Crystal & Symmetry & Case & Functional & Remark & Result \\
\hline
rhombohedral Y₂Ni₃S₂ & R-3m & - & LDA & doubtful & electronic density of states near the Fermi level (within about 0.2 eV) 0.330 states/eV per atom \\
cubic AlRu₃ & Pm-3n & - & PBEsol & doubtful & electronic density of states near the Fermi level (within about 0.2 eV) 1.169 states/eV per atom \\
beta-LiAl & Fd-3m & -2% uniaxial strain along [110] & LDA & - & electronic density of states near the Fermi level (within about 0.2 eV) 0.172 states/eV per atom; average band velocity magnitude at EF 5.517 10⁵ m/s; ΔE vs. the undeformed cell 1.945 meV/atom; uniaxial stress (tension positive) -2.194 GPa \\
rhombohedral TaZrGe₂ & R-3m & - & r2SCAN & - & electronic density of states near the Fermi level (within about 0.2 eV) 0.503 states/eV per atom; average band velocity magnitude at EF 4.730 10⁵ m/s; isotropic shear modulus μ (Hill approximation) 66.97 GPa; isotropic Young's modulus in the Voigt–Reuss–Hill (VRH) scheme 172.9 GPa; C11 224.6 GPa; C12 76.52 GPa \\
rocksalt CdO & - & ε_biax = -0.75% in the (111) plane & PBEsol & doubtful & electronic density of states near the Fermi level (within about 0.2 eV) 0.043 states/eV per atom \\
orthorhombic Pt₂Ti & Cmmm & lattice fixed to that of TiAl₂ & SCAN & - & electronic density of states near the Fermi level (within about 0.2 eV) 0.571 states/eV per atom; spin polarisation in the vicinity of the Fermi level 40.22 %; largest local spin magnetic moment μ_spin 0.486 μB \\
hcp Zn & - & - & r2SCAN & - & electronic density of states near the Fermi level (within about 0.2 eV) 0.166 states/eV per atom; average band velocity magnitude at EF 15.15 10⁵ m/s \\
Ti3Pt & Pm-3n & - & LDA & - & electronic density of states near the Fermi level (within about 0.2 eV) 1.157 states/eV per atom \\
Ti3Sb & Pm-3n & - & PBE & - & electronic density of states near the Fermi level (within about 0.2 eV) 1.707 states/eV per atom \\
TaNbC2 & P-3m1 & - & r2SCAN & - & electronic density of states near the Fermi level (within about 0.2 eV) 0.387 states/eV per atom; average band velocity magnitude at EF 4.820 10⁵ m/s \\
CsCl-type RuSi & - & [110] axis strained uniaxially by -1.5% & PBEsol & doubtful & electronic density of states near the Fermi level (within about 0.2 eV) 0.118 states/eV per atom \\
tetragonal ordered Hf₀.₂₅Zr₀.₇₅N & P4/mmm & - & PBEsol & - & electronic density of states near the Fermi level (within about 0.2 eV) 0.309 states/eV per atom; isotropic shear modulus μ (Hill approximation) 165.2 GPa; isotropic Young's modulus in the Voigt–Reuss–Hill (VRH) scheme 412.5 GPa; C11 481.7 GPa; C12 217.1 GPa; C13 116.1 GPa \\
LaGa2 & P6/mmm & - & r2SCAN+SOC & - & electronic density of states near the Fermi level (within about 0.2 eV) 0.461 states/eV per atom; average band velocity magnitude at EF 5.172 10⁵ m/s \\
fluorite-type LaH₂ & Fm-3m & - & LDA & - & electronic density of states near the Fermi level (within about 0.2 eV) 0.315 states/eV per atom; average band velocity magnitude at EF 5.118 10⁵ m/s \\
cubic SnAgMgLi & F-43m & - & PBEsol & - & electronic density of states near the Fermi level (within about 0.2 eV) 0.186 states/eV per atom; average band velocity magnitude at EF 8.835 10⁵ m/s; isotropic shear modulus μ (Hill approximation) 19.41 GPa; isotropic Young's modulus in the Voigt–Reuss–Hill (VRH) scheme 52.46 GPa; C11 64.35 GPa; C12 56.04 GPa \\
B1 LaP & - & at 8 GPa & r2SCAN & doubtful & electronic density of states near the Fermi level (within about 0.2 eV) 0.065 states/eV per atom \\